{"compound": "Ba₄GeTeIBr", "space_group": "#10", "method": "SCAN", "remark": "doubtful: it includes the strain energy of another functional's geometry", "ΔH_mix relative to Ba₄GeTeI₂ (P2/m) and Ba₄GeTeBr₂ (P2/m) [meV per atom]": -7.407}
{"compound": "Zr5ScNbRh5", "space_group": "P1", "system": "far pair", "method": "HSEsol", "DOS within ~0.4 eV of E_F [states/eV per atom]": 0.492}